DFT results

Task: estimate the PBEsol result for orthorhombic Ca3Ag2Cu (Cmmm).
Answer: lowest zone-center optical phonon frequency (negative if imaginary) 31.45 cm⁻¹, electron-phonon mass enhancement parameter λ 0.371 and 300 K electron mean free path 8.352 nm

Q: What does OFR2 give for tetragonal Ga2AlSb3 (I-4m2) (uniaxially strained by +1.2% along [100])?
A: The strain energy per atom is 1.402 meV/atom and the tension-positive uniaxial stress is 1.002 GPa.